Calculated properties

formula & symmetry & method & result \\
\hline
AgAuPdCa & I-4m2 & PBEsol & resistivity times mean free path, ρλ (mean over directions) 15.19 10⁻¹⁶ Ω m²; resistivity times mean free path, ρλ (in the basal plane) 16.78 10⁻¹⁶ Ω m²; resistivity times mean free path, ρλ (along c) 12.77 10⁻¹⁶ Ω m²; Poisson's ratio (Hill average) 0.330; longitudinal speed of sound in a polycrystal 3.809 km/s; transverse speed of sound in a polycrystal 1.919 km/s \\
Ba2ZnSi & R3m & PBEsol & resistivity times mean free path, ρλ (mean over directions) 30.08 10⁻¹⁶ Ω m²; resistivity times mean free path, ρλ (in the basal plane) 27.12 10⁻¹⁶ Ω m²; resistivity times mean free path, ρλ (along c) 38.51 10⁻¹⁶ Ω m²; Poisson's ratio (Hill average) 0.289 \\